Crystal; Case; Method; Remark; Result
diffusion of Al along the coincidence interface between Cu(111) and N-terminated TiN(111); matched at 4:3 surface cells, rotated by 30°, TiN strained by -2.4% and -2.4%; RPBE; "the same calculation in r2SCAN missed its lab check; an idealized interface"; "Al_Cu–V_Cu pair migration barrier along [-101] 0.72 eV; Al_Cu–V_Cu pair migration barrier along [1-21] 0.72 eV"
volume diffusion of Al in fcc Cu; -; RPBE; the same calculation in r2SCAN missed its lab check; migration energy of the Al–vacancy pair on Cu sites 0.65 eV